First-principles data

- iron indium sulfide in I$\bar{4}$2m: r2SCAN+rVV10 valence-band hole effective mass within the ab plane 5.7 m_e, m$_h$* (∥ c) 6.8 m_e